Simulation summary

| Compound | System | Theory | Remark | Mean ΔE_rxn from zero up to this coverage [eV] | Mean reaction energy between 5.1 nm⁻² and this coverage [eV] |
|---|---|---|---|---|---|
| (0001)-oriented α-phase Al2O3 (initially adsorbate-free) with 2 Cl substituted per O removed, at 7.3 O removed per nm² | reaction O(surface) + 2 HCl(g) → 2 Cl(surface) + H2O(g), 1.37 nm² cell | RPBE//r2SCAN+rVV10 | not checked against measurements; a rebuilt layer, which a real surface needn't reach | -0.28 | 0.69 |